Computed values

The Sr<sub>Hf</sub>–Sr<sub>Hf</sub> pair in ferroelectric orthorhombic hafnium oxide (0 charge state, S = 1, near-C1 symmetry) was studied in DD-PBE0 on HSE06 geometries (remark: the electron may be partly the host's own), where its spin population summed over all Hf atoms equals -0.05 electrons, its spin population summed over all O atoms equals 2.02 electrons and its spin population summed over all Sr atoms equals 0.03 electrons. Within DFT-HSE06, the Y<sub>Zr</sub>–V<sub>O</sub> pair in HfZrO<sub>4</sub> (HZO) (Pc) (polar orthorhombic, layer-by-layer Hf/Zr ordering on (001), defect charge 0, total spin 1/2, O site (nearest neighbors: 1 Hf + 2 Zr, avg. 2.11 Å), defect point group ≈ C1) is found to have a spin population summed over all Hf atoms of 0.26 electrons, a spin population summed over all O atoms of 0.35 electrons, a spin population summed over all Y atoms of 0.20 electrons and a spin population summed over all Zr atoms of 0.19 electrons.